{"compound": "bare TiN(100)", "system": "reaction [C5H7O2]* + Mo(NtBu)2(NMe2)2 → NMe2* + [C5H7O2]Mo(NtBu)2(NMe2)* (Mo(NtBu)2(NMe2)2 = bis(tert-butylimido)bis(dimethylamido)molybdenum) at a full inhibitor layer of acetylacetone (enol) (bound by Hacac → C5H7O2* + ½ H2; 3.4 per nm²), less one molecule per cell,, 1.78 nm² cell", "method": "r2SCAN+rVV10", "remark": "not checked against measurements; an unconfirmed saddle", "saddle-point energy relative to the isolated reactants [eV]": 2.06, "activation energy from the adsorbed state [eV]": 2.90}
{"compound": "W (110), bare", "system": "reaction Ru(dmbd)(CO)3 → Ru(dmbd)(CO)2* + CO* (Ru(dmbd)(CO)3 = tricarbonyl(2,3-dimethylbutadiene)ruthenium), 1.13 nm² of surface per supercell", "method": "RPBE//r2SCAN+rVV10", "remark": "not checked against measurements", "E(adsorbed products) − E(separated reactants) [eV]": -2.31}
{"compound": "a-In–Ga–Zn–O with cation ratio In:Ga:Zn = 2:2:1", "system": "Ga atom (bonded to 4 O at 1.83 to 1.88 Å) (the lower in coupling of 2 such), defect-free, melt-quenched sample 1", "method": "LAK on r2SCAN geometries", "remark": "such values missed their lab check; a learned potential made the glass", "nuclear quadrupole coupling constant C_Q of ⁷¹Ga [MHz]": -18.1}
{"compound": "cubic MgAl2O4", "space_group": "No. 227", "system": "(3 1 1) surface plane, spinel structure, 14.6 Å slab, relaxed in the 1×1 cell, a cut that shares one atomic plane's atoms between the two sides, with O outermost on both sides, on one of the slab's two faces, for the O atom 1.14 Å below the outermost atom", "method": "r2SCAN meta-GGA", "remark": "may depend on the slab's thickness", "atomic displacement along the outward surface normal from the bulk-truncated position [Å]": -0.11, "lateral displacement relative to the bulk-terminated position [Å]": 0.32, "net Bader charge [e]": -1.66, "minimum O-Al distance [Å]": 1.784}
{"compound": "(110) surface of germanium with every outermost atom terminated by a single hydrogen atom", "system": "etch step (*Ge)(*GeH)2GeH + HF(g) + H2O(g) → (*Ge)(*GeH)GeHF + *GeH2 + H2O(g) (HF breaking the Ge-Ge chain bond, with H2O as the proton's relay), simulation box with 1.36 nm² in-plane area", "method": "r2SCAN+rVV10", "remark": "not checked against measurements", "E_coads (both molecules before reaction, negative when bound) [eV]": -0.72, "overall reaction energy (isolated reactants to isolated products) [eV]": 0.55, "energy change on forming the adsorbed products from the separated reactants [eV]": 0.24, "energy required to desorb the volatile reaction product [eV]": 0.30}
{"compound": "splitting of surface-bound SiH3OC(CH3)(CHC(CH3)(O)) into acac* and SiH3* on the Ni/Si-terminated (111) facet of NiSi", "system": "acac: acetylacetonate", "method": "harmonic transition-state theory on RPBE//rev-vdW-DF2", "log10 k_b (s⁻¹ per site, unit coverages) at 300 °C": -0.6, "reactive sticking coefficient at 300 °C (log10)": -7.7}
{"compound": "4H-SiC", "space_group": "No. 186", "system": "Pt_Si defect, 4H structure, h site of the Si sublattice, defect charge +2, scattering by free carriers omitted, mean over directions", "method": "PBEsol (partly with r2SCAN force constants) + T-matrix and Boltzmann transport", "remark": "the same calculation in r2SCAN missed its lab check on dopants that give free carriers; the defect's scattering is probably a little low; rough, as it's largely extrapolated to long waves; from a small supercell, whose images affect the defect strongly", "κ_L at 300 K with 1 × 10²¹ defects/cm³ [W/m-K]": 34.1}
{"compound": "tetragonal P42/nmc HfO2", "system": "polar-phase (001) in-plane lattice, ε_∥ = +1%, this phase in its lowest-energy epitaxial orientation", "method": "RPA@r2SCAN on r2SCAN+rVV10 geometries", "remark": "the same calculation in r2SCAN+rVV10 missed its lab check", "energy above the polar Pca2_1 film [meV per formula unit]": 88.3}
{"compound": "Se + Rh system (two neutral atoms in free space)", "system": "collision: head-on, energy: CM frame, electronic state: lowest found", "method": "scalar-relativistic CCSD(T)", "remark": "not checked against measurements", "apsis of the collision at 1 eV [Å]": 1.736, "apsis of the collision at 3 eV [Å]": 1.671, "apsis of the collision at 10 eV [Å]": 1.533, "apsis of the collision at 30 eV [Å]": 1.348, "apsis of the collision at 100 eV [Å]": 1.110, "apsis of the collision at 300 eV [Å]": 0.883}
{"compound": "gas-phase reaction Ru(acac)2 + H2O → Ru(OH)(acac) + Hacac", "system": "acac: acetylacetonato", "method": "ωB97M(2)//PBE0-D3(BJ)", "remark": "not checked against measurements; a ground state's spin is unsure; a structure keeps a stray imaginary mode", "reaction enthalpy at 298 K [kJ mol⁻¹]": 170.0}
{"compound": "CH3C(C)CCH3(a) → CH3C(C)CCH2(a) + H(a) on the (110) face of CsCl-prototype RuSi terminated by both Ru and Si", "method": "r2SCAN+rVV10//rev-vdW-DF2", "remark": "the same calculation in rev-vdW-DF2 missed its lab check", "activation energy from the adsorbed reactant [eV]": 0.63}
{"compound": "a-Si3N4 with an areal density of 4.3 per nm² for NH2 and 4.3 per nm² for NH", "system": "inhibitor layer of benzenethiol (bound by PhSH + NH2* → C6H5S* + NH3), 1.16 nm² of surface per supercell", "method": "HSE06-D3(BJ)//r2SCAN+rVV10", "remark": "r2SCAN+rVV10 missed its lab check on layers' densities and losses; one patch of a glass that a learned potential made; the slab has a lower form; this layer may not form", "stepwise reaction energy per added molecule for a coverage increase from 0 to 0.9 molecules/nm² [eV]": -0.69, "stepwise reaction energy per added molecule for a coverage increase from 0.9 to 1.7 molecules/nm² [eV]": -0.57, "stepwise reaction energy per added molecule for a coverage increase from 1.7 to 2.6 molecules/nm² [eV]": -0.50, "stepwise reaction energy per added molecule for a coverage increase from 2.6 to 3.4 molecules/nm² [eV]": -0.12, "stepwise reaction energy per added molecule for a coverage increase from 3.4 to 4.3 molecules/nm² [eV]": 0.77}
{"compound": "loss of H⁻ from HfH3 on gas-phase electron attachment to leave neutral HfH2", "method": "PBE0-D3(BJ)//ωB97X-D3(BJ)", "remark": "not checked against measurements", "reaction threshold energy from thermochemistry at 0 K [eV]": 2.53}
{"compound": "FE KNbO3 (tetragonal, P4mm, (001) orientation) contacted on both sides by TiC(001) electrodes shorted together", "system": "17 cation planes thick, ending in NbO2, rock-salt TiC strained to fit the film, abrupt single-domain model, at the interface that the polarization points away from", "method": "r2SCAN+rVV10", "remark": "not checked against measurements; the electrode is strained by up to 8.1%", "areal density of contacts between niobium in the film and titanium in the electrode [per nm²]": 25.4, "smallest interatomic separation between film-side Nb and electrode-side Ti [Å]": 3.09, "mean interfacial bond length between film Nb and electrode Ti [Å]": 3.09}
{"compound": "[Fe(C6H5N3)(H2O)5]3+ in water", "system": "octahedral, sextet, ligand bound by 1 ring N, protonated at ring N; ligand, in any protonation state: benzotriazole", "method": "ωB97M-V/SMD//B3LYP-D4 with 12 explicit outer waters", "total outer-water charge (IAO) [e]": 0.93}
{"compound": "amorphous indium zinc oxide with an atomic In:Zn ratio of 5:1", "system": "In atom (neighbours O at 2.12, 2.17, 2.20, 2.24, 2.26 and 2.34 Å; nearest metal Zn at 3.09 Å; 5.13 Å from the defect) at an O vacancy (charge +1; the missing O was bonded to 3 In; nearest metals In at 2.1 Å, In at 2.5 Å, In at 2.6 Å, In at 3.1 Å and In at 3.3 Å)", "method": "r2SCAN meta-GGA", "remark": "a learned potential made the glass; it may ionize in a larger cell; this form is never the stable one in HSE06", "s contribution to the local spin moment in the PAW sphere [electrons]": 0.009, "l = 1 projected spin population in the atom's PAW augmentation sphere [electrons]": 0.002, "d-orbital spin population in the atom's PAW sphere [electrons]": 0.000}
{"compound": "the reaction acac* → CH3C(O)CHC(CH2)O* + H* on Pt(111)", "system": "acac: acetylacetonate", "method": "harmonic transition-state theory on optB88-vdW//rev-vdW-DF2", "remark": "the same calculation in rev-vdW-DF2 missed its lab check on barriers", "lg(k_fwd/s⁻¹) at 200 °C": 6.1, "lg(k_fwd/s⁻¹) at 300 °C": 7.4, "lg(k_fwd/s⁻¹) at 400 °C": 8.3, "log10 k_b (s⁻¹ per site, unit coverages) at 300 °C": 4.6}
{"compound": "gas-phase dissociative electron attachment e⁻ + GeMe3(vinyl) → GeMe2(vinyl)⁻ + CH3", "method": "PBE0-D3(BJ)//ωB97X-D3(BJ)", "remark": "not checked against measurements", "reaction threshold energy from thermochemistry at 0 K [eV]": 2.04}
{"compound": "near-interfacial H_i defect in an a-HfO2/a-InGaZnO4 stack", "system": "within amorphous HfO2, 0.3 Å off interface 1, attached to 1 O in charge state q = +1, to 1 In and 1 Zn in charge state q = -1", "method": "TASK", "remark": "one site in one model; its depth differs with its charge; the same calculation in HSE06 missed its lab check", "effective U for charge state 0 [eV]": -5.35}
{"compound": "gaseous RhH2F", "system": "name: fluorodihydridorhodium", "method": "ωB97M-V//ωB97X-D3(BJ)", "remark": "not checked against measurements", "VDE (anion) [eV]": 2.84}
{"compound": "a-SiCN:H with 21 at.% H (modeled as Si46N32C26H28)", "system": "one Cl2 molecule, at the minimum-energy site of one simulation cell, centre 2.6 Å from the closest atom of the guest-free glass, closest contact Cl···H = 2.38 Å", "method": "r2SCAN+rVV10", "remark": "not checked against measurements; the glass is a bond-switching model; for the intact gas, which may also react with the glass", "E_sol (vs. free gas, < 0 if bound) [eV]": -0.68, "ZPE correction to the solution energy [eV]": 0.03}
{"compound": "barium and molybdenum co-doped tetragonal-phase HfO2 (P42/nmc), at 6.25% and 6.25% of cation sites, respectively", "system": "zero pressure, one Hf28Ba2Mo2O64 SQS", "method": "r2SCAN+rVV10", "remark": "the tetragonal cell is distorted, and is tetragonal only on average", "average Z*_Born(Ba) [e]": 2.88, "average Z*_Born(Hf) [e]": 5.27, "average Z*_Born(Mo) [e]": 5.88, "average Z*_Born(O) [e]": -2.58}
{"compound": "2H-MoSe2", "space_group": "P63/mmc", "system": "Y on Mo's site", "method": "DD-RSH-CAM", "r_min(Y–Se), charge state q = 0 [Å]": 2.70, "Y displacement from the ideal lattice site, charge state 0 [Å]": 0.00, "r_min(Y–Se), charge state q = -1 [Å]": 2.70, "Y displacement from the ideal lattice site, charge state -1 [Å]": 0.01, "r_min(Y–Se), charge state q = -2 [Å]": 2.69, "Y displacement from the ideal lattice site, charge state -2 [Å]": 0.03}
{"compound": "Si0.5Ge0.5(100)-(2×1) with one H per dimer atom", "system": "etch step H2O2(g) → H2O (near the surface, with no covalent bond to it) + O (on its neighbour Ge and the site's own Si), with the surface's Ge-Si parted (the first reaction of H2O2 near the Si-Ge dimer bond of (*Ge)2(*GeH)SiH), 1.22 nm² cell, Si site starting with one 1.49 Å bond to H and 2.38, 2.39 and 2.44 Å bonds to Ge", "method": "HSE06-D3(BJ)//r2SCAN+rVV10 with a ωB97M-V cluster correction", "remark": "r2SCAN+rVV10 missed its lab check on barriers; another bond may react more easily; one random arrangement of the alloy", "activation barrier relative to the adsorbed state [eV]": 1.31, "ΔE_TS (relative to the separated reactants) [eV]": 1.08, "reverse activation barrier, E_a,rev [eV]": 5.38, "overall activation barrier (maximum energy increase from any state to a subsequent one) [eV]": 1.31}
{"compound": "Σ41 (540)[001] symmetric tilt grain boundary in fcc Au", "method": "RPBE", "remark": "not checked against measurements; may depend on the cell's size", "work of separation into two free surfaces [J/m²]": 1.12}
{"compound": "N impurity at the bcc-Mo Σ19(116)[1-10] STGB", "system": "0.61 nm² per solute atom", "method": "RPBE", "remark": "only its sign in r2SCAN was checked against measurements", "free-surface minus interface segregation energy per solute atom (Rice-Wang, negative = embrittling), with the most stable site on either fracture surface [eV]": -1.04}
{"compound": "zinc-blende AlP", "space_group": "No. 216", "system": "H_P defect", "method": "r2SCAN meta-GGA", "r_min(H–Al), charge state q = 0 [Å]": 1.68, "H displacement from the ideal lattice site, charge state 0 [Å]": 1.37, "r_min(H–Al), charge state q = -1 [Å]": 1.78, "H displacement from the ideal lattice site, charge state -1 [Å]": 1.31}
{"compound": "(Ca, Zr) co-doped layered hexagonal GaN with 25% Ca and 25% Zr on the cation sites, layers held flat", "system": "zero pressure, one Ga24Ca12Zr12N48 SQS", "method": "HSE06 on r2SCAN+rVV10 geometries", "remark": "not checked against measurements", "energy difference from the wurtzite phase, E − E_wurtzite [meV per formula unit]": 136.1}
{"compound": "gaseous Pd(allyl)H", "system": "name: (allyl)hydridopalladium", "method": "binary-encounter-Bethe (BEB) theory on Hartree-Fock orbitals with an ωB97M-V threshold", "remark": "not checked against measurements; Hartree-Fock's electronic state may differ from DFT's", "Maxwellian-averaged ionization rate coefficient at an electron temperature of 2 eV [m³/s]": 5.3e-16, "Maxwellian-averaged ionization rate coefficient at an electron temperature of 3 eV [m³/s]": 3.5e-15, "Maxwellian-averaged ionization rate coefficient at an electron temperature of 5 eV [m³/s]": 2e-14, "Maxwellian-averaged ionization rate coefficient at an electron temperature of 10 eV [m³/s]": 9.4e-14}
{"compound": "shorted capacitor of monoclinic (P21/c) HfO2 (001) between Ti-ended TiN(111) electrodes", "system": "8 cation planes thick, clamped to the polar phase's lattice, twofold axis a along the polar phase's long axis, rock-salt TiN strained to fit the film, abrupt single-domain model", "method": "TASK on r2SCAN+rVV10 geometries", "remark": "not checked against measurements", "abs(E_z) in the film [MV/cm]": 0.2}
{"compound": "NiSi2", "space_group": "Fm-3m", "system": "Zn on Ni's site", "method": "r2SCAN meta-GGA", "remark": "not checked against measurements", "elastic dipole P, with P_ij = P δ_ij (positive for expansion of the host) [eV]": 11.5}
{"compound": "diamond cubic Si", "space_group": "No. 227", "system": "H_i defect, Δμ_i = 0 for all elements, relative to the elemental phases", "method": "r2SCAN with HSE06 band edges", "remark": "not checked against measurements", "defect formation enthalpy with the Fermi energy at midgap [eV]": 1.39, "stable charge state q at midgap E_F [e]": 1}